DFT results

Within transition-state theory with Eckart tunneling on PBE0-D3(BJ)//ωB97X-D3(BJ) (ωB97X-V for some structures), the gas-phase reaction RuO4 + Si(NH2)(OSiH3)3 → RuO3(OSi(OSiH3)3)(NH2) (second reactant: a molecular model of an amino group on oxide; surface modeled: silicon oxynitride) (remark: not checked against measurements; one step's saddle wasn't found in DFT) is found to have a log10 of the rate constant in cm³ molecule⁻¹ s⁻¹ (100 °C, high-pressure limit) of -27.0, a log10 of the rate constant in cm³ molecule⁻¹ s⁻¹ (200 °C, high-pressure limit) of -24.7, a log10 of the rate constant in cm³ molecule⁻¹ s⁻¹ (300 °C, high-pressure limit) of -23.3 and a log10 of the rate constant in cm³ molecule⁻¹ s⁻¹ (400 °C, high-pressure limit) of -22.2.
Within transition-state theory with Eckart tunneling on ωB97M-V//ωB97X-D3(BJ), the gas-phase ligand exchange Ru(EtCp)(dmpd) + AlH3 → RuH(EtCp) + AlH2(dmpd) (dmpd: 2,4-dimethylpentadienyl) (remark: not checked against measurements; in ωB97M-V at 300 °C it's limited by the products' separation, so only an upper bound; one step's saddle wasn't found in DFT) is found to have a log10 of the rate constant in cm³ molecule⁻¹ s⁻¹ (100 °C, high-pressure limit) of -37.1, a log10 of the rate constant in cm³ molecule⁻¹ s⁻¹ (200 °C, high-pressure limit) of -30.4, a log10 of the rate constant in cm³ molecule⁻¹ s⁻¹ (300 °C, high-pressure limit) of -26.1 and a log10 of the rate constant in cm³ molecule⁻¹ s⁻¹ (400 °C, high-pressure limit) of -23.0.